According to DFT (PBEsol), the band of the O-H stretch of weakly hydrogen-bonded OH bonded to Si (the lower in wavenumber of 2 such; one mode per cell) at the reacting site before the step Hf-O-H* + HfCl4 → Hf-O-HfCl3* + HCl (earlier: HfCl4 binds at O-H and loses Cl as HCl, then H2O replaces the grafted group's Cl with OH, releasing HCl (three times)) on α-cristobalite SiO2(101) with 4.9 single silanols per nm² (1.6 nm² cell) (remark: not checked against measurements) has an out-of-plane IR intensity per cell of 14 km/mol.
According to r2SCAN+rVV10, the band of the umbrella of SiH3 bonded to Ge (one mode per cell) at the reacting site after the step SiH4(g) → SiH3* + H* (at neighbouring atoms of two dimers in one row (bare Ge and bare Ge)) on bare silicon (001) surface with a 2×1 reconstruction (cell area 2.4 nm²) (remark: not checked against measurements; this method's intensities are noisy on Si and Ge, and weak ones by twofold or more; the product may have lower forms) has an out-of-plane IR intensity per cell of 150 km/mol.